Within vdW-DF2, orthorhombic SnHg$_{2}$STe$_{2}$ (#44) (remark: doubtful: it includes the strain energy of another functional's geometry) is found to have an E$_{form}$ of 0.04 eV atom⁻¹. orthorhombic RbNbS$_{3}$ (#38) was studied in HSE06, where its calculated direct band gap equals 1.772 eV. triclinic C$_{16}$H$_{12}$N$_{2}$O$_{8}$PtS$_{4}$ (#2) (under an applied pressure of 8 GPa) was studied in r²SCAN+D3(BJ), where its electron effective mass equals 1.01 mₑ. orthorhombic KVHFBr$_{2}$ (#47) was studied in SevenNet-0 (machine-learned potential) (remark: without LO-TO splitting), where its maximum zone-center phonon frequency (no LO-TO splitting) equals 1556 cm^-1. Within PET-OMat-S (machine-learned potential), tetragonal YPdSn$_{2}$ (#129) is found to have a Hill-averaged shear modulus G$_{H}$ of 31.51 GPa, a Young's modulus (Voigt–Reuss–Hill average) of 80.78 GPa, a second-order elastic constant C$_{11}$ of 101.3 GPa, a second-order elastic constant C$_{12}$ of 44.50 GPa, a second-order elastic constant C$_{13}$ of 37.68 GPa and a second-order elastic constant C$_{33}$ of 112.9 GPa. tetragonal ordered Cd$_{0.6}$Zn$_{0.4}$S (#119) was studied in PBEsol, where its volume per atom equals 22.4 Å³/atom. Within optPBE-vdW, tetragonal BaZrO$_{3}$ (#140) (shear strain of +6.75% between the [100] and [001] directions) is found to have an electron effective mass of 0.53 mₑ. Cd2ZnS2Se (Cmc21) was studied in MS0 (remark: doubtful: it includes the strain energy of another functional's geometry), where its E$_{form}$ equals -0.68 eV atom⁻¹.